formula & system & method & remark & ⁷¹Ga NMR quadrupolar coupling parameter C_Q [MHz] \\
\hline
a-In–Ga–Zn–O with cation ratio In:Ga:Zn = 2:3:1 & Ga atom (bonded to 5 O at 1.84 to 2.22 Å), pristine structure from quench run 7 & LAK on r2SCAN geometries & such values missed their lab check; a learned potential made the glass & 29.3 \\
amorphous Ga2O3 & Ga atom (bonded to 6 O; 3.93 Å from the defect) at an O vacancy (charge 0; the missing O was bonded to 3 Ga; nearest metals Ga at 1.6 Å, Ga at 1.8 Å, Ga at 2.1 Å, Ga at 3.1 Å and Ga at 3.3 Å) & LAK on r2SCAN geometries & such values missed their lab check; a learned potential made the glass & 11.4 \\
amorphous In-Ga oxide (In:Ga = 2:1) & Ga atom (bonded to 5 O; 3.79 Å from the defect) at an O vacancy (charge 0; the missing O was bonded to 4 In; nearest metals In at 1.8 Å, In at 1.9 Å, In at 2.4 Å, In at 2.5 Å and Ga at 3.5 Å) & HSE06 on r2SCAN geometries & such values missed their lab check; a learned potential made the glass & 16.1 \\
amorphous In-Ga-Zn oxide (In:Ga:Zn = 3:2:1) & Ga atom (bonded to 4 O; to 5 O without the defect; 2.42 Å from the defect) at an O vacancy (charge +2; the missing O was bonded to 1 In, 2 Ga and 1 Zn; nearest metals In at 2.3 Å, Ga at 2.3 Å, Ga at 2.4 Å, Zn at 2.9 Å and Ga at 3.0 Å) & LAK on r2SCAN geometries & such values missed their lab check; a learned potential made the glass & 33.2 \\